Simulation summary

crystal & case & method & remark & result \\
\hline
α-cristobalite SiO2(101) with 4.9 single silanols per nm² & reaction O-Hf(NEtMe)3* + HCOOH → O-Hf(NEtMe)2(O2CH)* + HNEtMe (co-reactant's ligand exchange; following O-H* + Hf(NEtMe)4 → O-Hf(NEtMe)3* + HNEtMe; the grafted Hf is bonded to one O and one OH of the surface), 1.63 nm² cell & HSE06-D3(BJ)//r2SCAN+rVV10 & r2SCAN+rVV10 missed its lab check on barriers; a higher saddle may lie on the way; a lower path may exist; the saddle may be that of another motion & activation barrier (from the adsorbed state) 0.54 eV; transition-state energy (relative to the separated reactants) -0.16 eV \\
t-phase ZrO₂ (P42/nmc) with 12.5% Al (cation-site basis) and 3.12% compensating O vacancies (O-site basis) & stress-free, one quasi-random Zr28Al4O62 cell & DFT (LDA) & not checked against measurements; the tetragonal cell is distorted, and is tetragonal only on average & mean optical permittivity 5.24 \\